Calculated properties

| Crystal | Case | Functional | Remark | Result |
|---|---|---|---|---|
| exchange reaction SiH2I2(g) + SiH(CH3)3(g) → SiH3I(g) + SiI(CH3)3(g) | - | transition-state theory with Eckart tunneling on CCSD(T)//ωB97X-D3(BJ) | not checked against measurements; part of the path wasn't followed, so the barrier may be higher; its basis overbinds saddles with such heavy atoms, so the barrier is probably too low | log₁₀ of the second-order rate constant (cm³ molecule⁻¹ s⁻¹) in the infinite-pressure limit at 100 °C -34.9; log₁₀ of the second-order rate constant (cm³ molecule⁻¹ s⁻¹) in the infinite-pressure limit at 200 °C -30.6; log₁₀ of the second-order rate constant (cm³ molecule⁻¹ s⁻¹) in the infinite-pressure limit at 300 °C -27.7; log₁₀ of the second-order rate constant (cm³ molecule⁻¹ s⁻¹) in the infinite-pressure limit at 400 °C -25.7 |
| gas-phase oxidative addition Ir(hfac)(CO)2 + SiH4 → IrH(SiH3)(hfac)(CO)2 | hfac: hexafluoroacetylacetonate | transition-state theory with Eckart tunneling on PBE0-D3(BJ)//ωB97X-D3(BJ) | the same calculation in ωB97M-V missed its lab check on rates; may be far slower at low pressure | log₁₀ of the second-order rate constant (cm³ molecule⁻¹ s⁻¹) in the infinite-pressure limit at 100 °C -20.0; log₁₀ of the second-order rate constant (cm³ molecule⁻¹ s⁻¹) in the infinite-pressure limit at 200 °C -18.6; log₁₀ of the second-order rate constant (cm³ molecule⁻¹ s⁻¹) in the infinite-pressure limit at 300 °C -17.6; log₁₀ of the second-order rate constant (cm³ molecule⁻¹ s⁻¹) in the infinite-pressure limit at 400 °C -16.9 |
| gas-phase abstraction reaction of AlCl3 with GeH3 to give AlCl2 and GeH3Cl | - | transition-state theory with Eckart tunneling on PBE0-D3(BJ)//ωB97X-D3(BJ) | - | log₁₀ of the second-order rate constant (cm³ molecule⁻¹ s⁻¹) in the infinite-pressure limit at 100 °C -20.1; log₁₀ of the second-order rate constant (cm³ molecule⁻¹ s⁻¹) in the infinite-pressure limit at 200 °C -18.5; log₁₀ of the second-order rate constant (cm³ molecule⁻¹ s⁻¹) in the infinite-pressure limit at 300 °C -17.4; log₁₀ of the second-order rate constant (cm³ molecule⁻¹ s⁻¹) in the infinite-pressure limit at 400 °C -16.6 |
| reaction of Ga(CH3O)2(CH3) with CH3OH to form Ga(CH3O)3 and CH4 in the gas phase | - | transition-state theory with Eckart tunneling on CCSD(T)//ωB97X-D3(BJ) | the same calculation in ωB97M-V missed its lab check on rates; its basis overbinds saddles with such heavy atoms, so the barrier is probably too low | log₁₀ of the second-order rate constant (cm³ molecule⁻¹ s⁻¹) in the infinite-pressure limit at 100 °C -23.6; log₁₀ of the second-order rate constant (cm³ molecule⁻¹ s⁻¹) in the infinite-pressure limit at 200 °C -21.8; log₁₀ of the second-order rate constant (cm³ molecule⁻¹ s⁻¹) in the infinite-pressure limit at 300 °C -20.6; log₁₀ of the second-order rate constant (cm³ molecule⁻¹ s⁻¹) in the infinite-pressure limit at 400 °C -19.7 |
| RhF6 + SiH3N(CH3)2 → Rh(N(CH3)2)F5 + SiH3F (ligand exchange, gas phase) | - | transition-state theory with Eckart tunneling on ωB97M-V//ωB97X-D3(BJ) | not checked against measurements; in ωB97M-V at 300 °C it's limited by collisions, so only an upper bound; needs a change of spin, so may be far slower; overstated, as the saddle lies below the reactants; a path in another spin may be far faster | log₁₀(k_∞/cm³ molecule⁻¹ s⁻¹) at 100 °C for the quartet pathway -9.5; log₁₀(k_∞/cm³ molecule⁻¹ s⁻¹) at 200 °C for the quartet pathway -9.5; log₁₀(k_∞/cm³ molecule⁻¹ s⁻¹) at 300 °C for the quartet pathway -9.4; log₁₀(k_∞/cm³ molecule⁻¹ s⁻¹) at 400 °C for the quartet pathway -9.4 |
| gas-phase ligand exchange CpRh(COD) + PH3 → Rh(PH2)(COD) + CpH | cod: 1,5-cyclooctadiene | transition-state theory with Eckart tunneling on ωB97M-V//ωB97X-D3(BJ) | this method missed its lab check on rates | log₁₀ of the second-order rate constant (cm³ molecule⁻¹ s⁻¹) in the infinite-pressure limit at 100 °C -32.4; log₁₀ of the second-order rate constant (cm³ molecule⁻¹ s⁻¹) in the infinite-pressure limit at 200 °C -28.5; log₁₀ of the second-order rate constant (cm³ molecule⁻¹ s⁻¹) in the infinite-pressure limit at 300 °C -25.9; log₁₀ of the second-order rate constant (cm³ molecule⁻¹ s⁻¹) in the infinite-pressure limit at 400 °C -24.1 |
| exchange reaction GaF3(g) + SiCl(CH3)3(g) → GaClF2(g) + SiF(CH3)3(g) | - | transition-state theory with Eckart tunneling on CCSD(T)//ωB97X-D3(BJ) | not checked against measurements; overstated, as the saddle lies below the reactants; its basis overbinds saddles with such heavy atoms, so the barrier is probably too low | log₁₀ of the second-order rate constant (cm³ molecule⁻¹ s⁻¹) in the infinite-pressure limit at 100 °C -11.1; log₁₀ of the second-order rate constant (cm³ molecule⁻¹ s⁻¹) in the infinite-pressure limit at 200 °C -11.8; log₁₀ of the second-order rate constant (cm³ molecule⁻¹ s⁻¹) in the infinite-pressure limit at 300 °C -12.3; log₁₀ of the second-order rate constant (cm³ molecule⁻¹ s⁻¹) in the infinite-pressure limit at 400 °C -12.6 |
| gas-phase oxygen transfer Ru(CH3)Cp(CO) + N2O → RuO(CH3)Cp(CO) + N2 | - | transition-state theory with Eckart tunneling on r2SCAN-D4//ωB97X-D3(BJ) | the same calculation in ωB97M-V missed its lab check on rates; spin-contaminated; needs a change of spin, so may be far slower; a far lower saddle may exist | log10 of the HPL rate coefficient (cm³ molecule⁻¹ s⁻¹) on the singlet PES at 100 °C -16.6; log10 of the HPL rate coefficient (cm³ molecule⁻¹ s⁻¹) on the singlet PES at 200 °C -16.1; log10 of the HPL rate coefficient (cm³ molecule⁻¹ s⁻¹) on the singlet PES at 300 °C -15.7; log10 of the HPL rate coefficient (cm³ molecule⁻¹ s⁻¹) on the singlet PES at 400 °C -15.4 |
| the gas-phase abstraction Ga(C2H5)3 + NH2 → Ga(CH3CH)(C2H5)2 + NH3 | - | transition-state theory with Eckart tunneling on r2SCAN-D4//ωB97X-D3(BJ) | overstated, as the saddle lies below the reactants | log₁₀ of the second-order rate constant (cm³ molecule⁻¹ s⁻¹) in the infinite-pressure limit at 100 °C -9.4; log₁₀ of the second-order rate constant (cm³ molecule⁻¹ s⁻¹) in the infinite-pressure limit at 200 °C -9.9; log₁₀ of the second-order rate constant (cm³ molecule⁻¹ s⁻¹) in the infinite-pressure limit at 300 °C -10.4; log₁₀ of the second-order rate constant (cm³ molecule⁻¹ s⁻¹) in the infinite-pressure limit at 400 °C -10.7 |
| gas-phase silylation Co(tmeda)Cl2 + SiH2Cl2 → Co(SiHCl2)(tmeda)Cl + HCl | tmeda: tetramethylethylenediamine | transition-state theory with Eckart tunneling on PBE0-D3(BJ)//ωB97X-D3(BJ) | not checked against measurements | log₁₀ of the second-order rate constant (cm³ molecule⁻¹ s⁻¹) in the infinite-pressure limit at 100 °C -32.7; log₁₀ of the second-order rate constant (cm³ molecule⁻¹ s⁻¹) in the infinite-pressure limit at 200 °C -29.1; log₁₀ of the second-order rate constant (cm³ molecule⁻¹ s⁻¹) in the infinite-pressure limit at 300 °C -26.7; log₁₀ of the second-order rate constant (cm³ molecule⁻¹ s⁻¹) in the infinite-pressure limit at 400 °C -25.0 |
| the gas-phase silylation Mo((CH3)3CN)2Cl2 + Si2H6 → Mo((CH3)3CN)2(SiH3)Cl + SiH3Cl | - | transition-state theory with Eckart tunneling on PBE0-D3(BJ)//ωB97X-D3(BJ) | not checked against measurements | log₁₀ of the second-order rate constant (cm³ molecule⁻¹ s⁻¹) in the infinite-pressure limit at 100 °C -31.9; log₁₀ of the second-order rate constant (cm³ molecule⁻¹ s⁻¹) in the infinite-pressure limit at 200 °C -28.5; log₁₀ of the second-order rate constant (cm³ molecule⁻¹ s⁻¹) in the infinite-pressure limit at 300 °C -26.3; log₁₀ of the second-order rate constant (cm³ molecule⁻¹ s⁻¹) in the infinite-pressure limit at 400 °C -24.7 |
| gas-phase ligand exchange Co(acac)2 + SiH(CH3)3 → CoH(acac) + Si(CH3)3(OC(CH3)(CHC(CH3)(O))) | acac: acetylacetonate | transition-state theory with Eckart tunneling on r2SCAN-D4//ωB97X-D3(BJ) | not checked against measurements | log₁₀ of the second-order rate constant (cm³ molecule⁻¹ s⁻¹) in the infinite-pressure limit at 100 °C -27.8; log₁₀ of the second-order rate constant (cm³ molecule⁻¹ s⁻¹) in the infinite-pressure limit at 200 °C -25.0; log₁₀ of the second-order rate constant (cm³ molecule⁻¹ s⁻¹) in the infinite-pressure limit at 300 °C -23.3; log₁₀ of the second-order rate constant (cm³ molecule⁻¹ s⁻¹) in the infinite-pressure limit at 400 °C -22.1 |